Calculated properties

[r2SCAN meta-GGA] amorphous Ga-Zn oxide (Ga:Zn = 1:5), Zn atom (bonded to 4 O; 2.74 Å from the defect) at interstitial H (charge -1; as a hydroxyl; nearest metals Zn at 2.3 Å, Zn at 2.4 Å, Zn at 2.5 Å, Ga at 2.5 Å and Zn at 2.7 Å) (remark: not checked against measurements; a learned potential made the glass; metals trap two of the electrons, and in HSE06 such forms are almost never as stable as charge +1; includes a lasting rearrangement of the glass; without the cell's charged background, about 0.2 eV higher per unit of positive charge; with the core hole its sign may differ): initial-state Zn 1s binding-energy shift (relative to its element's mean in the defect-free film) = -0.20 eV, initial-state Zn 1s binding-energy shift (relative to the same atom without the defect) = 0.03 eV
[r2SCAN meta-GGA] a-InZnO (In:Zn = 1:5), Zn atom (bonded to 4 O; 2.46 Å from the defect) at interstitial H (charge +1; as a hydroxyl; nearest metals Zn at 2.4 Å, Zn at 2.4 Å, Zn at 2.5 Å, In at 2.7 Å and Zn at 2.7 Å) (remark: not checked against measurements; a learned potential made the glass; without the cell's charged background, about 0.2 eV higher per unit of positive charge; with the core hole its sign may differ): initial-state Zn 1s binding-energy shift (relative to its element's mean in the defect-free film) = -0.11 eV, initial-state Zn 1s binding-energy shift (relative to the same atom without the defect) = 0.17 eV
[r2SCAN meta-GGA] amorphous In-Ga-Zn-O (In:Ga:Zn = 1:1:2), Zn atom (bonded to 4 O; 3.78 Å from the defect) at an O vacancy with one H 3.1 Å away (charge -1; as H on metal; the missing O was bonded to 1 In, 1 Ga and 2 Zn; the metals nearest to the vacant site are In at 1.7 Å, In at 2.1 Å, Zn at 2.2 Å, Ga at 2.7 Å and Zn at 3.2 Å) (remark: not checked against measurements; a learned potential made the glass; metals trap two of the electrons, and in HSE06 such forms are almost never as stable as charge +1; includes a lasting rearrangement of the glass; without the cell's charged background, about 0.2 eV higher per unit of positive charge; with the core hole its sign may differ): initial-state Zn 1s binding-energy shift (relative to its element's mean in the defect-free film) = 0.34 eV, initial-state Zn 1s binding-energy shift (relative to the same atom without the defect) = -0.23 eV
[r2SCAN meta-GGA] amorphous In-Ga-Zn-O (In:Ga:Zn = 2:1:3), Zn atom (bonded to 4 O; 3.66 Å from the defect) at an O vacancy with one H 3.6 Å away (charge -1; as H on metal; the missing O was bonded to 1 In, 2 Ga and 1 Zn; the metals nearest to the vacant site are Ga at 1.3 Å, In at 1.7 Å, Zn at 2.7 Å, Ga at 3.1 Å and Zn at 3.3 Å) (remark: not checked against measurements; a learned potential made the glass; metals trap two of the electrons, and in HSE06 such forms are almost never as stable as charge +1; without the cell's charged background, about 0.2 eV higher per unit of positive charge; with the core hole its sign may differ): initial-state Zn 1s binding-energy shift (relative to its element's mean in the defect-free film) = 0.11 eV, initial-state Zn 1s binding-energy shift (relative to the same atom without the defect) = -0.08 eV
[r2SCAN meta-GGA] amorphous In-Ga-Zn-O (In:Ga:Zn = 1:4:1), Zn atom (bonded to 4 O; 3.39 Å from the defect) at interstitial H (charge -1; as H on metal; nearest metals In at 1.8 Å, Ga at 2.2 Å, Ga at 2.5 Å, Ga at 2.7 Å and In at 2.8 Å) (remark: not checked against measurements; a learned potential made the glass; usually not the lowest form at this charge; includes a lasting rearrangement of the glass; without the cell's charged background, about 0.2 eV higher per unit of positive charge; with the core hole its sign may differ): initial-state Zn 1s binding-energy shift (relative to its element's mean in the defect-free film) = 0.33 eV, initial-state Zn 1s binding-energy shift (relative to the same atom without the defect) = 0.23 eV
[r2SCAN meta-GGA] a-InZnO (In:Zn = 1:2), Zn atom (bonded to 5 O; to 6 O without the defect; 2.30 Å from the defect) at an O vacancy holding one H (charge -1; as H on metal; the missing O was bonded to 4 Zn; nearest metals Zn at 1.7 Å, Zn at 1.8 Å, Zn at 2.3 Å, Zn at 3.2 Å and Zn at 3.4 Å) (remark: not checked against measurements; a learned potential made the glass; it may ionize in a larger cell; metals trap two of the electrons, and in HSE06 such forms are almost never as stable as charge +1; includes a lasting rearrangement of the glass; without the cell's charged background, about 0.2 eV higher per unit of positive charge; with the core hole its sign may differ): initial-state Zn 1s binding-energy shift (relative to its element's mean in the defect-free film) = 0.44 eV, initial-state Zn 1s binding-energy shift (relative to the same atom without the defect) = 0.48 eV
[r2SCAN meta-GGA] amorphous In-Ga-Zn-O (In:Ga:Zn = 1:1:4), Zn atom (bonded to 4 O; 3.94 Å from the defect) at an O vacancy holding one H (charge -1; as H on metal; the missing O was bonded to 1 In and 2 Zn; nearest metals Zn at 1.6 Å, Zn at 1.8 Å, In at 1.8 Å, In at 2.8 Å and Zn at 2.8 Å) (remark: not checked against measurements; a learned potential made the glass; metals trap two of the electrons, and in HSE06 such forms are almost never as stable as charge +1; without the cell's charged background, about 0.2 eV higher per unit of positive charge; with the core hole its sign may differ): initial-state Zn 1s binding-energy shift (relative to its element's mean in the defect-free film) = 0.27 eV, initial-state Zn 1s binding-energy shift (relative to the same atom without the defect) = -0.01 eV
[r2SCAN meta-GGA] amorphous Ga-Zn oxide (Ga:Zn = 1:2), Zn atom (bonded to 4 O; 3.34 Å from the defect) at an O vacancy (charge 0; the missing O was bonded to 1 Ga and 2 Zn; nearest metals Zn at 1.6 Å, Zn at 1.6 Å, Ga at 1.6 Å, Zn at 3.3 Å and Zn at 3.4 Å) (remark: not checked against measurements; a learned potential made the glass; with the core hole its sign may differ): initial-state Zn 1s binding-energy shift (relative to its element's mean in the defect-free film) = -0.22 eV, initial-state Zn 1s binding-energy shift (relative to the same atom without the defect) = 0.00 eV